compound, symmetry, system, method, combined contribution of all hafnium atoms to the net spin magnetisation [electrons], combined contribution of all oxygen atoms to the net spin magnetisation [electrons], combined contribution of all zirconium atoms to the net spin magnetisation [electrons]
monoclinic hafnium oxide, "P21/c, monoclinic", "nearest-neighbor Zr_Hf–Zr_Hf pair, defect charge -1, electron spin 1/2, point symmetry ~C1", r2SCAN on HSE06 geometries, 0.16, 0.32, 0.53